r2SCAN gives V on an interstitial site at the 90° Lomer dislocation in silicon (Si) (No. 227) (Burgers vector 1/2⟨110⟩, line along ⟨110⟩, glide plane (001), core structure: 5/7 ring, one defect per 15.4 Å of line) (remark: the crystal between the cell's cores is strongly sheared) a dNN(V) at the dislocation core, q = 0 of 2.51 Å, a Loewdin partial charge of the vanadium atom at the dislocation core, for overall defect charge 0 of 0.65 e, a local magnetic moment of V at the dislocation core, charge state 0 (Hirshfeld partitioning) of 2.42 μ_B, a lowest-energy site to core center distance (q = 0) of 1.9 Å and an excess Voronoi volume of its most stable site in the clean dislocation core, for charge state 0 of 12.8 %.